DFT results

| Crystal | Space group | Method | VB spin splitting [meV] | Coefficient α of the SOC-induced valence-band spin splitting [eV Å] | Magnitude of the conduction-band spin splitting [meV] | Spin-splitting coefficient α_CB [eV Å] |
|---|---|---|---|---|---|---|
| CsRbPbCl4 | I4mm | r2SCAN+SOC | 0.00 | 0.23 | 23 | 0.70 |